Computed values

When a surface Cu atom (bonded to 9 Cu, and to Br of the adsorbate; level with the adsorbate-free surface's top heavy atom; one of 5 alike) beside reacted SiBr4 (split into Br3Si (on Cu) and Br (on Cu)) on clean Cu(111) surface (adsorption density 1.14 nm⁻²) is calculated with RPBE ΔSCF on r2SCAN+rVV10 geometries (remark: its lab check passed, but had no case like this; other products may be lower), the core-level Cu 2p3/2 binding energy (from the Fermi level, calibrated to one measured line) is 932.62 eV and the core-level Cu 2p3/2 binding-energy shift (relative to the substrate's own line) is -0.19 eV.